Compound & Symmetry & Case & Theory & Remark & Result \\
\hline
UV2 & Fd-3m & +3% uniaxial strain along [001] & PBEsol & - & lowest optical phonon at the zone centre (negative if imaginary) 86.36 cm⁻¹ \\
Cs$_2$Tl$_3$I$_2$Br$_3$ & C2/m, #12 & - & LDA & - & formation energy -1.4 eV per atom \\
Co4PdNi & P-6m2 & - & PBEsol & - & density of states within about 0.2 eV of the Fermi level 0.794 states/eV per atom; spin polarisation near the Fermi level -59.24 %; shear modulus (Hill average) 107.5 GPa; Young's modulus (Hill average) 278.7 GPa; elastic constant C11 389.1 GPa; elastic constant C12 162.3 GPa \\
Ag$_2$Pd$_3$Sn & C2/m, #12 & - & optB88-vdW & - & volume 17 Å³ per atom \\
Pb$_2$Zr$_3$O$_8$ & C2/m, #12 & biaxial ε$_∥$ = +1%, (010) plane & PBEsol & - & energy relative to the unstrained cell 1.196 meV/atom; mean in-plane stress, positive in tension 1.283 GPa \\
Pb5Bi2O2 & P4/mmm & - & SevenNet-0 (machine-learned potential) & doubtful: it relaxed to a cell whose proportions differ from the given one's by over 8%; without LO-TO splitting & highest zone-center phonon 269 cm⁻¹ \\
Pt$_3$Ni & P4/mmm, #123 & under uniaxial strain of +0.8% in the [001] direction & PBEsol & - & mean transverse strain -0.283 % \\
Co$_4$Ni$_5$ & I4/mmm, #139 & - & EAM (force field) & - & bulk modulus 180 GPa \\
NaCrHfTe4 & Cm & spins ferromagnetic & HSE06 & doubtful: it includes the strain energy of another functional's geometry & formation energy -0.9 eV per atom \\
BaAlInPo$_4$ & P4$_2$22, #93 & - & SOGGA & doubtful: the gap is so narrow that the bands may be inverted & hole mass (harmonic mean over directions) 0.154 m_e \\
SrMg2Ir4Si4 & I-42m & - & HSE06 & - & theoretical band gap 0.0 eV \\
Rh$_5$Ag$_3$ & Pmm2, #25 & - & r2SCAN & - & formation energy 0.3 eV per atom \\